crystal; symmetry; system; method; remark; result
gaseous Co(O)H2⁻; -; anion of: dihydridooxocobalt; ωB97M-V//ωB97X-D3(BJ); a ground state's spin is unsure; 2S+1 (ground state) 3
an O vacancy near the interface of amorphous HfO2 on amorphous SiO2; -; 2.7 Å into the amorphous HfO2 from interface 1, at a site bonded to 3 Hf; r²SCAN; "one site in one model; includes a wider rearrangement of the stack; not converged with the cell's size; a lower structure may be missing; the same calculation in HSE06 missed its lab check"; effective correlation energy U for defect charge q = +1 0.32 eV
slab model of the orthorhombic Pca21 HfO2 (101) surface (free-standing, 8 cation layers); -; polar axis c, at -3% biaxial strain, with 1 × (OH⁻ added on the positive face and H⁺ added on the negative face) per 34 Å² cell; r2SCAN+rVV10; "not checked against measurements; sensitive to the arrangement of H; the k-mesh can miss a band edge"; "Eea relative to the bulk conduction-band edge (positively polarised face) 1.50 eV; bulk-referenced electron affinity (negative polarization face) 1.42 eV"
gas-phase dissociation SiHMeCl⁻ → SiHMe⁻ + Cl; -; -; ωB97M-V//ωB97X-D3(BJ); not checked against measurements; 0 K dissociation energy 4.78 eV
Ta2C; P-3m1; Mo on Ta's site, rich limits set by the pure elements or spontaneous vacancies, ignoring other compounds; optB86b-vdW on r2SCAN geometries; not checked against measurements; "Mo impurity formation energy in the Ta-rich limit, referenced to bulk Mo 0.78 eV; Mo impurity formation energy in the C-rich limit, referenced to bulk Mo -0.21 eV"
clean Mo(110); -; "Cl atom (in Cl2Ti; bonded to Ti, and to Mo of the surface) of the adsorbed product of the step TiCl3* → TiCl2* + Cl* (earlier: TiCl4 dissociates at its bond to Cl), coverage 0.89 per nm²"; r2SCAN ΔSCF on r2SCAN+rVV10 geometries; "its lab check passed, but had no case like this; the product may have lower forms"; Cl 2p3/2 binding energy (referenced to the Fermi level, calibrated to one measured line) 198.98 eV
atomic O adsorbed on Ru(0001), with a quarter layer of O in hcp hollows (2×2); -; coverage 0.99 per nm²; RPA@PBEsol//r2SCAN+rVV10; "not checked against measurements; a bond of the surface opens"; ΔE_ads (negative means binding) -4.73 eV
amorphous SiO2 with 4.1×10¹⁴ OH/cm²; -; "(2,4-dimethylpentadienyl)(ethylcyclopentadienyl)ruthenium adsorbed on a full inhibitor layer of (dimethylamino)trimethylsilane (bound by SiMe3(NMe2) + H* → SiC3H9* + C2H7N; 2.8 per nm²), less one molecule per cell,, 1.45 nm² cell"; optB88-vdW//r2SCAN+rVV10; "not checked against measurements; one patch of a glass that a learned potential made; the slab has a lower form"; molecular E_ads, negative for exothermic adsorption -1.05 eV
reaction S(O)2(OH)(OOH) + Si(OH)2(SiH3)2 → H2SO4 + Si(OH)2(SiH3)(OSiH3) in aqueous solution; -; undissociated molecules at 1 mol/L in pure water, no explicit solvent; ωB97M-V/SMD//B3LYP-D4; checked against only a few measurements; "ΔG_rxn at 25 °C -568.3 kJ/mol; reaction electronic energy -572.9 kJ/mol"
wurtzite gallium mononitride; -; vacancy on the nitrogen sublattice, in its lowest form at each charge; r²SCAN; "one charge would lose its carrier to a band; not checked against measurements"; "(1+/0) CTL above the VBM 2.47 eV; dε(+1/0)/dP, referenced to the VBM -5 meV/GPa; pressure derivative of the (+1/0) level depth below the conduction-band minimum 41 meV/GPa"
surface reaction CC(CF3)O_ads → CF3CO_ads + C_ads over Ir(211); -; -; optB88-vdW//rev-vdW-DF2; the same calculation in rev-vdW-DF2 missed its lab check; reaction barrier measured from the adsorbed reactant 0.95 eV
F_Te point defect in suspended monolayer 2H-WTe2; -; -; HSE; not checked against measurements; uncharged-defect formation energy (μ from F2 gas and solid Te) -0.62 eV
hexagonal titanium (Ti); P63/mmc, hexagonal; edge dislocation of the prismatic ⟨a⟩ slip system, Burgers vector 1/3⟨11-20⟩, line along [0001], glide plane (1-100), dipole array with cores 23 Å apart; RPBE on PBEsol geometries; not checked against measurements; dislocation line energy (core + elastic) 0.689 eV/Å
zinc-blende GaAs; F-43m; W on Ga's site; r2SCAN with HSE06 band edges; -; "ZPL energy for hole capture by the 0 charge state 0.89 eV; lattice relaxation energy for hole capture by the 0 charge state 0.09 eV; luminescence band width at 300 K for capture of a hole by the defect with charge 0 0.16 eV"
gas-phase reaction NbMe5 + H2O → NbMe4(OH) + CH4; -; -; PBE0-D3(BJ); not checked against measurements; "reaction enthalpy at 298 K -156.3 kJ/mol; ΔrS(298 K, 1 bar) -3 J/(mol K)"
Σ83 (119)[1-10] symmetric tilt grain boundary in fluorite NiSi2; -; -; PBEsol + Landauer transport; the same calculation in r2SCAN missed its lab check on pure metals' clean boundaries; "specific resistance (resistance × area) 3.55 fΩ m²; 1 − T̄ (T̄ = mean electron transmission probability) 66.2 %; Landauer conductance per unit area 0.1863 ×10¹⁵ S/m²"